Computed values

Formula & Space group & measured & Theory & E$_{form}$ [eV per atom] \\
\hline
PdNiCuSi & No. 119 & - & TPSS & -0.4 \\
CoPtGe2Si2 & R-3m & - & PET-OMat-S (machine-learned potential) & -0.3 \\
ZrMoSe$_{2}$Te$_{2}$ & No. 187 & - & rVV10 & -0.5 \\
Nb$_{3}$Mo$_{2}$WB$_{6}$ & No. 5 & - & DFT (PBEsol) & -0.7 \\
K2Na2PbO4 & C2/m & - & MACE-MPA-0 (machine-learned potential) & -1.4 \\
V4InC2Sb & P-6m2 & - & r2SCAN+SOC & -0.4 \\
beta1-Ni$_{3}$Si & - & formation enthalpy = -35.5 kcal/mol (298 K) & SCAN & -0.5 \\
ordered GaAs$_{0.2}$Sb$_{0.8}$ & No. 8 & - & r2SCAN meta-GGA & -0.3 \\
ZrTeHI & R3m & - & rVV10 & -0.9 \\
Zn4SeS3Br4 & P1 & - & DFT (PBEsol) & -0.7 \\
ordered Zn0.75Cd0.25S0.25Se0.25Te0.5 & Cm & - & DFT (PBEsol) & -0.5 \\
L12 MnNi3 & Pm-3m & - & revTPSS & -0.1 \\